[HSE06 on r2SCAN geometries] InGaZnO4 (amorphous, low density, 4.75 g/cm³), O atom (bonded to 2 Ga and 1 Zn at 1.88 to 1.97 Å), defect-free, quenched sample 4 (remark: such values missed their lab check; a learned potential made the glass): electric quadrupole coupling constant C_Q of the O-17 nucleus = 4.37 MHz